Calculated properties

rev-vdW-DF2 gives cyclo[C(C)CHCHCHCH]_ad + O_ad → cyclo[C(C)CCHCHCH]_ad + OH_ad on the (211) surface of Rh a length of the breaking C-H bond in the transition state of 1.79 Å, a TS H···O distance (bond formation) of 1.03 Å, an imaginary frequency of the transition state (magnitude, rigid slab) of 97 1/cm, a Bader charge on the adsorbate in the transition state (net) of -1.18 e and a change in forward activation energy on including zero-point energy of -0.09 eV.
rev-vdW-DF2 gives *Ni(CH$_2$CHCH$_2$)$_2$ → *Ni(CH$_2$CHCH$_2$)(CH$_2$CHCH) + *H on NiSi$_2$(111) (Si-terminated) a length of the breaking C-H bond in the transition state of 1.62 Å, an imaginary frequency of the transition state (magnitude, rigid slab) of 1151 1/cm, a Bader charge on the adsorbate in the transition state (net) of -1.95 e and a change in forward activation energy on including zero-point energy of -0.20 eV.
rev-vdW-DF2 predicts that the loss of one H atom from adsorbed HCOOH to the Co(0001) surface, leaving COOH* and H* (remark: the barrier may be far too high, as the path may not begin at the reactant's lowest pose) has a length of the breaking C-H bond in the transition state of 1.29 Å, an imaginary frequency of the transition state (magnitude, rigid slab) of 69 1/cm, a Bader charge on the adsorbate in the transition state (net) of -0.50 e and a change in forward activation energy on including zero-point energy of -0.10 eV.
rev-vdW-DF2 predicts that the loss of one H atom from adsorbed CH$_3$CHC(C)O to the Ru(10-15) surface, leaving CH$_2$CHC(C)O* and H* has a length of the breaking C-H bond in the transition state of 1.62 Å, an imaginary frequency of the transition state (magnitude, rigid slab) of 868 1/cm, a Bader charge on the adsorbate in the transition state (net) of -0.97 e and a change in forward activation energy on including zero-point energy of -0.14 eV.
rev-vdW-DF2 gives surface decomposition of CH$_3$CH$_2$CH$_3$* to CH$_3$CH$_2$CH$_2$* + H* on the Si termination of tetragonal-phase WSi$_2$(112) a length of the breaking C-H bond in the transition state of 1.45 Å, an imaginary frequency of the transition state (magnitude, rigid slab) of 1376 1/cm, a Bader charge on the adsorbate in the transition state (net) of -0.37 e and a change in forward activation energy on including zero-point energy of -0.14 eV.
rev-vdW-DF2 gives the reaction CH3NCH2* → CH3NCH* + H* on Si/Ti-terminated C54-TiSi2(131) (axes a < b < c) a length of the breaking C-H bond in the transition state of 1.68 Å, an imaginary frequency of the transition state (magnitude, rigid slab) of 882 1/cm, a Bader charge on the adsorbate in the transition state (net) of -1.40 e and a change in forward activation energy on including zero-point energy of -0.17 eV.
rev-vdW-DF2 gives the C$_2$H$_4$* → CH$_2$CH* + H* step on the Al-terminated γ-TiAl(110) slab a length of the breaking C-H bond in the transition state of 1.51 Å, an imaginary frequency of the transition state (magnitude, rigid slab) of 1062 1/cm, a Bader charge on the adsorbate in the transition state (net) of -1.98 e and a change in forward activation energy on including zero-point energy of -0.14 eV.
rev-vdW-DF2 predicts that the surface reaction cyclo[C(CHCH$_3$)CHCHCHCH](ads) → cyclo[C(CHCH$_2$)CHCHCHCH](ads) + H(ads) on Ni(111) has a length of the breaking C-H bond in the transition state of 1.42 Å, an imaginary frequency of the transition state (magnitude, rigid slab) of 812 1/cm, a Bader charge on the adsorbate in the transition state (net) of -0.49 e and a change in forward activation energy on including zero-point energy of -0.16 eV.
rev-vdW-DF2 gives the reaction cyclo[C(CH2CH3)CH2CHCHCHCH]* → PhEt* + H* on Mo(321) (PhEt: ethylbenzene) a length of the breaking C-H bond in the transition state of 1.45 Å, an imaginary frequency of the transition state (magnitude, rigid slab) of 920 1/cm, a Bader charge on the adsorbate in the transition state (net) of -1.08 e and a change in forward activation energy on including zero-point energy of -0.08 eV.
rev-vdW-DF2 predicts that *CH$_3$CCH → *CH$_3$CC + *H on Al$_3$Ta(110) (Al-terminated) has a length of the breaking C-H bond in the transition state of 1.63 Å, an imaginary frequency of the transition state (magnitude, rigid slab) of 661 1/cm, a Bader charge on the adsorbate in the transition state (net) of -2.24 e and a change in forward activation energy on including zero-point energy of -0.17 eV.
rev-vdW-DF2 gives the loss of one H atom from adsorbed CHNH$_2$ to the W(110) surface, leaving CNH$_2$* and H* a length of the breaking C-H bond in the transition state of 1.60 Å, an imaginary frequency of the transition state (magnitude, rigid slab) of 861 1/cm, a Bader charge on the adsorbate in the transition state (net) of -0.91 e and a change in forward activation energy on including zero-point energy of -0.10 eV.
rev-vdW-DF2 predicts that C$_2$H$_5$* → CH$_3$CH* + H* on the Mo/N-terminated β-Mo$_2$N(001) surface has a length of the breaking C-H bond in the transition state of 1.69 Å, an imaginary frequency of the transition state (magnitude, rigid slab) of 762 1/cm, a Bader charge on the adsorbate in the transition state (net) of -0.66 e and a change in forward activation energy on including zero-point energy of -0.15 eV.
rev-vdW-DF2 predicts that *CH$_3$CHCHC → *CH$_2$CHCHC + *H on the Co/Si-terminated CoSi(100) facet has a length of the breaking C-H bond in the transition state of 1.78 Å, an imaginary frequency of the transition state (magnitude, rigid slab) of 286 1/cm, a Bader charge on the adsorbate in the transition state (net) of -1.64 e and a change in forward activation energy on including zero-point energy of -0.13 eV.
rev-vdW-DF2 predicts that the reaction cyclo[C(CH3)CH2CH2CH2CH2]* → cyclo[C(CH3)CH2CH2CH2CH]* + H* on Si-terminated PtSi(011) (axes b < a < c) has a length of the breaking C-H bond in the transition state of 1.87 Å, an imaginary frequency of the transition state (magnitude, rigid slab) of 573 1/cm, a Bader charge on the adsorbate in the transition state (net) of -0.69 e and a change in forward activation energy on including zero-point energy of -0.17 eV.
rev-vdW-DF2 gives the loss of one H atom from adsorbed CH$_3$CH$_2$NHCH$_3$ to the Ir(111) surface, leaving CH$_3$CHNHCH$_3$* and H* a length of the breaking C-H bond in the transition state of 1.45 Å, an imaginary frequency of the transition state (magnitude, rigid slab) of 772 1/cm, a Bader charge on the adsorbate in the transition state (net) of 0.22 e and a change in forward activation energy on including zero-point energy of -0.15 eV.
rev-vdW-DF2 predicts that scission of CH3C(CH2)NC(CH3)NCCH3* into CH3CNC(CH3)NC(CH2)CH2* and H* on the (100) face of the δ phase of Ni2Si terminated by Ni (axes b < a < c) has a length of the breaking C-H bond in the transition state of 1.71 Å, an imaginary frequency of the transition state (magnitude, rigid slab) of 679 1/cm, a Bader charge on the adsorbate in the transition state (net) of -0.93 e and a change in forward activation energy on including zero-point energy of -0.19 eV.
rev-vdW-DF2 gives the reaction HCHO* → HCO* + H* on Sc/Si-terminated ScSi(010) (axes c < a < b) a length of the breaking C-H bond in the transition state of 1.92 Å, an imaginary frequency of the transition state (magnitude, rigid slab) of 674 1/cm, a Bader charge on the adsorbate in the transition state (net) of -1.30 e and a change in forward activation energy on including zero-point energy of -0.19 eV.
rev-vdW-DF2 gives *CH$_3$NH → *CH$_2$NH + *H on the Hf/N-terminated HfN(100) facet (remark: the program warned about an electronic state) a length of the breaking C-H bond in the transition state of 2.16 Å, an imaginary frequency of the transition state (magnitude, rigid slab) of 108 1/cm, a Bader charge on the adsorbate in the transition state (net) of -0.69 e and a change in forward activation energy on including zero-point energy of -0.16 eV.
rev-vdW-DF2 predicts that CHNH* dissociation to CNH* and H* on NiSi(010) with mixed Ni/Si termination (indexed with b < a < c) has a length of the breaking C-H bond in the transition state of 1.69 Å, an imaginary frequency of the transition state (magnitude, rigid slab) of 946 1/cm, a Bader charge on the adsorbate in the transition state (net) of -1.58 e and a change in forward activation energy on including zero-point energy of -0.17 eV.
rev-vdW-DF2 predicts that the loss of one H atom from adsorbed CH$_2$CHCH$_2$O to the Cu(111) surface, leaving CH$_2$CHCHO* and H* has a length of the breaking C-H bond in the transition state of 1.60 Å, an imaginary frequency of the transition state (magnitude, rigid slab) of 939 1/cm, a Bader charge on the adsorbate in the transition state (net) of -0.62 e and a change in forward activation energy on including zero-point energy of -0.19 eV.
rev-vdW-DF2 predicts that the reaction Ni(iPr-amd)2* → Ni(CH3CH(CH2)NC(CH3)NCH(CH3)CH3)(iPr-amd)* + H* on Al/Ni-terminated NiAl(110) precovered with 12.2 Al per nm² (1.64 nm² cell, iPr-amd: N,N'-diisopropylacetamidinate) (remark: the surface itself rearranges) has a length of the breaking C-H bond in the transition state of 1.52 Å, an imaginary frequency of the transition state (magnitude, rigid slab) of 1364 1/cm and a Bader charge on the adsorbate in the transition state (net) of -3.34 e.
rev-vdW-DF2 gives the reaction CHCHCHCHCH* → CHCHCHCCH* + H* on Si-terminated NbSi2(10-12) a length of the breaking C-H bond in the transition state of 1.65 Å, an imaginary frequency of the transition state (magnitude, rigid slab) of 958 1/cm, a Bader charge on the adsorbate in the transition state (net) of -2.74 e and a change in forward activation energy on including zero-point energy of -0.15 eV.
rev-vdW-DF2 gives the surface step CH$_3$CNCH$_3$(ads) → CH$_3$NCCH$_2$(ads) + H(ads) on CsCl-structured RuSi(110) with mixed Ru/Si termination a length of the breaking C-H bond in the transition state of 1.65 Å, an imaginary frequency of the transition state (magnitude, rigid slab) of 713 1/cm, a Bader charge on the adsorbate in the transition state (net) of -1.30 e and a change in forward activation energy on including zero-point energy of -0.12 eV.
rev-vdW-DF2 gives the reaction CH* → C* + H* on Mo/Si-terminated tetragonal MoSi2(110) a length of the breaking C-H bond in the transition state of 1.73 Å, an imaginary frequency of the transition state (magnitude, rigid slab) of 1043 1/cm, a Bader charge on the adsorbate in the transition state (net) of -2.08 e and a change in forward activation energy on including zero-point energy of -0.16 eV.